We ran RPBE//rev-vdW-DF2 on the reaction Ru(EtCp)(dmpd)* + O* → Ru(cyclo[C(CHCH3)CHCHCHCH])(dmpd)* + OH* on Ru(0001) (dmpd: 2,4-dimethylpentadienyl) (remark: this method puts whole depositions too far uphill; an adsorbed state has a lower form, perhaps behind a barrier) and found that its reaction energy (each species adsorbed separately) is -0.44 eV.